Simulation summary

- Os (space group P63/mmc), K on Os's site: DFT (r2SCAN) net Bader charge of potassium 0.49 e, local magnetic moment on K 0 μB, defect relaxation volume 7.8 Å^3, minimum K-Os distance 2.78 Å